First-principles data

When the (100) surface of RbO2F2 (space group C2/m) (13.3 Å film) is calculated with PBEsol, the work function is 5.95 eV.